Calculated properties

PBEsol ΔSCF on r2SCAN+rVV10 geometries predicts that a surface Co atom (bonded to 7 Si, and to Zn of the adsorbate; 0.6 Å below the adsorbate-free surface's top heavy atom) beside reacted ZnMe2 (split into CH3Zn (on Co) and CH3 (on Si)) on bare CoSi2(111), ending in a Si-Co-Si trilayer (coverage 0.91 per nm²) (remark: its lab check passed, but had no case like this; other products may be lower) has a core-level Co 2p3/2 binding-energy shift (relative to the substrate's own line) of -0.13 eV.
RPBE ΔSCF on r2SCAN+rVV10 geometries predicts that a surface Co atom (bonded to 9 Co, and to 2 C of the adsorbate; 0.1 Å above the adsorbate-free surface's top heavy atom; one of 2 alike) beside intact adsorbed pyrrole on clean Co(0001) surface (coverage 1.19 per nm²) (remark: its lab check passed, but had no case like this; about the mean of a spin-split line) has a core-level Co 2p3/2 binding-energy shift (relative to the substrate's own line) of -0.05 eV.